compound  system  method  remark  Δ$_r$G(25 °C) [kJ/mol]
reaction SiH(CH$_3$)$_2$(OSiH$_3$) + HF → SiHF(CH$_3$)$_2$ + SiH$_3$(OH) in aqueous solution  1 M undissociated species in pure water, implicit solvent only  r2SCAN-D4/SMD//B3LYP-D4  checked against only a few measurements; the continuum hydrates HF too weakly  -35.8
aqueous-phase reaction between HF and Si(OH)$_3$(Si(GeH$_3$)(SiH$_3$)$_2$) producing SiF(OH)$_3$ and SiH(GeH$_3$)(SiH$_3$)$_2$  1 M undissociated species in pure water, implicit solvent only  LC-ωPBE-D3(BJ)/SMD//B3LYP-D4  checked against only a few measurements; the continuum hydrates HF too weakly  -132.5